* o-HfO$_{2}$ (space group Pca2$_{1}$), point defect V$_{Hf}$, q = -3, S = 1/2, approximately C1 symmetry: r2SCAN on HSE06 geometries (remark: this charge is never the stable one; the electron may be partly the host's own) net spin on all the Hf atoms -0.02 electrons, net spin on all the O atoms 1.02 electrons
* low-density amorphous InGaZnO$_{4}$ (4.75 g/cm³), Zn atom (neighbours O at 1.90, 1.94, 2.03 and 2.04 Å; nearest metal In at 2.87 Å; 4.36 Å from the defect) at an O vacancy holding two H (charge +1; as two H on metals; the missing O was bonded to 2 In and 1 Ga; nearest metals Ga at 1.7 Å, In at 2.0 Å, In at 2.4 Å, Ga at 3.3 Å and Zn at 3.9 Å): HSE06 on r2SCAN geometries (remark: a learned potential made the glass; the structure isn't a minimum in HSE06; this form is never the stable one in HSE06) net s spin on the atom (in its PAW sphere) 0.002 electrons, net p spin on the atom (in its PAW sphere) 0.004 electrons, net d spin on the atom (in its PAW sphere) 0.001 electrons
* gaseous C3F8, name: octafluoropropane: ωB97M-V//ωB97X-D3(BJ) F 2p share of the orbital emptied by vertical ionization 66 %, C 2p share of the orbital emptied by vertical ionization 26 %, C 2s share of the orbital emptied by vertical ionization 4 %, root-mean-square radius of the orbital emptied by vertical ionization 1.8 Å
* alpha-cristobalite SiO$_{2}$ (101) surface, single silanol coverage 4.9 /nm², reaction O-SiMe3* + AlCl3 → O-AlCl2* + SiMe3Cl (inhibitor's displacement; following O-H* + SiMe3(NMe2) → O-SiMe3* + HNMe2; the grafted Si is bonded to one O of the surface), surface cell area 1.63 nm²: transition-state theory on ωB97M-V//r2SCAN+rVV10 (remark: not checked against measurements; a higher saddle may lie on the way; other bonds change too) log10 of the rate of crossing the barrier in s⁻¹ (from the gas at 1 Torr, per free site, 400 °C) 1.9, log10 of the rate constant of crossing the barrier in s⁻¹ (from the adsorbed state, 100 °C) -5.9, log10 of the rate constant of crossing the barrier in s⁻¹ (from the adsorbed state, 200 °C) -2.1, log10 of the rate constant of crossing the barrier in s⁻¹ (from the adsorbed state, 300 °C) 0.4, log10 of the rate constant of crossing the barrier in s⁻¹ (from the adsorbed state, 400 °C) 2.1
* Si(111), with one H on each top Si atom, etch step (*Si)SiF3 → *SiF + SiF2(g) (SiF2 leaving; once the site has reacted with 2 HF), 1.15 nm² cell: RPBE//r2SCAN+rVV10 (remark: not checked against measurements) reaction energy (to the adsorbed products, before desorption) 1.39 eV
* bare ruthenium(0001), reaction C6H13S* → C6H12 + SH* at a full inhibitor layer of hexanethiol (bound by HexSH → C6H13S* + ½ H2; 5.7 per nm²), 1.57 nm² surface unit cell: r2SCAN+rVV10 (remark: this method missed its lab check on layers' densities and losses; a lower path may exist) activation barrier 1.73 eV
* Mo/Mo(110), single adatom at a close-packed step with alternating Mo and Ge edge atoms: transition-state theory on RPBE with r2SCAN+rVV10's prefactor (remark: the same calculation in r2SCAN+rVV10 missed its lab check on barriers; the adatom is metastable, as it's lower once it enters or rearranges the surface; the added element's arrangement is assumed) rate per path of hopping along the step's foot (25 °C) 42 s⁻¹, rate per path of hopping along the step's foot (100 °C) 6300 s⁻¹, rate per path of hopping along the step's foot (250 °C) 1.9e+06 s⁻¹, rate per path of hopping along the step's foot (400 °C) 4.6e+07 s⁻¹
* unterminated Ru(0001) vs. β-Si$_{3}$N$_{4}$(0001) functionalized with OH at 6.0/nm² and NH at 6.0/nm², initial uptake of tricarbonyl(trimethylenemethane)ruthenium after the inhibitor aniline (100 Pa; a layer with a one-molecule gap in each cell wherever it stays), at 10 Pa precursor: transition-state theory on r2SCAN+rVV10 (no better than guessing on published processes) (remark: this method missed its lab check on sticking probabilities; first steps on ideal surfaces, not a film's selectivity; the slab has a lower form; this approach missed its lab check on selectivity; uptake on Ru(0001) may be too high; uptake on hydroxylated Si3N4 may be too low) log10 of the uptake rate on Ru(0001) over that on hydroxylated Si3N4 (150 °C) 14.7, log10 of the uptake rate on Ru(0001) over that on hydroxylated Si3N4 (250 °C) 13.7
* gaseous InCl2(NHtBu), name: (tert-butylamido)dichloroindium: r2SCAN-D4//ωB97X-D3(BJ) (remark: not checked against measurements; the ion is at best metastable) adiabatic ionization energy 8.11 eV
* amorphous Al$_{2}$O$_{3}$ film surface with an areal OH density of 7.2/nm², MoCl5 adsorbed on a full inhibitor layer of pyrrole (bound by pyrrole + OH* → C4H4N* + H2O; 2.7 per nm²), supercell area 1.11 nm², p$_{gas}$ = 10 Pa: transition-state theory on optB88-vdW//r2SCAN+rVV10 (remark: not checked against measurements; one patch of a glass that a learned potential made; the slab has a lower form; with estimated vibrations) log10 of the equilibrium fractional coverage by the intact molecule, ignoring reactions (400 °C) -4.5
* formation of the RuF⁻ product ion from gas-phase RuF(NH$_{2}$)⁻ by NH$_{2}$ loss: ωB97M-V//ωB97X-D3(BJ) (remark: not checked against measurements) dissociation energy at 0 K 3.68 eV
* tetragonal PbTiO3 (space group P4mm), Co on Ti's site: r2SCAN distance from the Co atom to its nearest neighbour, O (charge 0) 1.74 Å, displacement of the Co atom from the lattice site (charge 0) 0.03 Å, distance from the Co atom to its nearest neighbour, O (charge -2) 1.95 Å, displacement of the Co atom from the lattice site (charge -2) 0.09 Å